DFT results

monoclinic CsOsO3N (C2/m) / DFT-PBE / volumetric mass density 4.66 g/cc / energy relative to competing phases 62 meV/atom / E_coh 4.98 eV/atom
hexagonal Y2B2Cl (P63/mmc) / r2SCAN+rVV10 / volume 15.5 Å³ per atom
orthorhombic La2Ni2I (Cmcm) / r2SCAN+rVV10 / magnetization M 0.00 Bohr magnetons per atom
YPd2Al3 (P6/mmm) / DFT-PBEsol / logarithmic average phonon frequency ω_log 16.5 meV / intrinsic London penetration depth 45 nm / superconducting coherence length in the clean limit 1589 nm / λ⟨ω²⟩ 167 meV²
NbIr2B2 (P31) / DFT-r2SCAN / volumetric mass density 14.33 g/cc / E_coh 7.15 eV/atom / total DOS at the Fermi energy 0.38 per eV per atom
ThCuBi (P63/mmc) / r2SCAN+rVV10 / magnetization M 0.00 Bohr magnetons per atom
rhombohedral MoPb12S2 (R3m) / r2SCAN+rVV10 / volume 27.6 Å³ per atom
hexagonal Zr3Ti2Sb3Se (P63/mcm) / DFT-r2SCAN / magnetization M 0.00 Bohr magnetons per atom
orthorhombic NaLiCrO4 (Imma) / DFT-r2SCAN / volume 11.1 Å³ per atom
tetragonal LiOsO2Cl2 (I-4m2) / DFT-r2SCAN / computed band gap 0.00 eV
triclinic Lu3GaZr2F20 (P1) / DFT-r2SCAN / volume 15.9 Å³ per atom
tetragonal Ca2Ge2Bi (P4/mbm) / DFT-PBEsol / logarithmic average phonon frequency ω_log 11.3 meV / λ⟨ω²⟩ 58 meV²
cubic CsNbI6 (F-43m) / DFT-r2SCAN / peak thermoelectric power factor (PF) for electrons along the most favorable axis at 600 K with a constant relaxation time of 10 fs 29.2 μW/(cm K²) / (S²σ)_max for hole doping along the highest-PF axis (CRTA, τ = 10 fs, T = 600 K) 38.5 μW/(cm K²) / electron transport effective mass at 600 K and a carrier density of 10²¹ cm⁻³ 1.89 mₑ / conductivity mass for p-type doping of 10²¹ cm⁻³ at 600 K 1.46 mₑ / N_v*K* at 600 K for an electron density of 10²¹ cm⁻³ 1.5
cubic LiGeSb (F-43m) / DFT (LDA) / volumetric mass density 5.68 g/cc / total DOS at the Fermi energy 0.12 per eV per atom
rhombohedral BiSbTe3 (R3m) / HSE06+D3 / volume 31.4 Å³ per atom
rhombohedral CsSnH3 (R3m) / r2SCAN+rVV10 / magnetization M 0.00 Bohr magnetons per atom
monoclinic NaLiSiS3 (P21/c), temperature: 300 / Boltzmann equation in PET-MAD, on a structure that the potential relaxed and DFT didn't / ratio of coherences' conductivity κ_C to total lattice thermal conductivity at 300 K (Boltzmann equation, machine-learned force field) 23 % / 4ph share of the total scattering rate of heat-carrying phonons at 300 K (phonon BTE with an ML potential) 16 % / phonon mean free path at 50% cumulative lattice thermal conductivity at 300 K (BTE, machine-learning potential) 9.2 nm
monoclinic Th2SiN4 (P21/m) / DFT-r2SCAN / volume 15.3 Å³ per atom
trigonal TiSb2O6 (P3) / r2SCAN+rVV10 / CBM effective mass 1.47 mₑ
orthorhombic KGaSnO4 (Pmmn), temperature: 300 / Boltzmann equation in PET-MAD, on a structure that the potential relaxed and DFT didn't / average κ_L at 300 K (MLIP, BTE) 4.48 W/mK / highest principal lattice thermal conductivity at 300 K from the Peierls–Boltzmann equation with a machine-learned force field 6.28 W/mK / lowest directional lattice thermal conductivity at 300 K from the Boltzmann transport equation with a machine-learning interatomic potential 1.94 W/mK / max-to-min anisotropy ratio of the phonon thermal conductivity at 300 K from BTE calculations with a machine-learned force field 3.24 / κ_L,avg (300 K, isotopically pure, BTE, MLIP) 4.52 W/mK / average phonon linewidth-to-frequency ratio at 300 K from the Boltzmann transport equation with a machine-learned interatomic potential 2.6 %
Ba2AuSb (Fm-3m) / DFT-HSE06 / computed smallest direct band-gap energy E_g,dir 1.36 eV / volumetric mass density 6.95 g/cc / energy relative to competing phases 12 meV/atom
orthorhombic Ca2Pd2Cd (Immm) / r2SCAN+rVV10 / formation enthalpy -0.65 eV/atom
tetragonal CdZr(AsO4)2 (I-4m2) / DFT-HSE06 / computed smallest direct band-gap energy E_g,dir 5.57 eV / volumetric mass density 5.45 g/cc / energy relative to competing phases 33 meV/atom
tetragonal Na2CdSnS4 (I-42m) / DFT-r2SCAN / volumetric mass density 3.15 g/cc / energy relative to competing phases 50 meV/atom / E_coh 3.22 eV/atom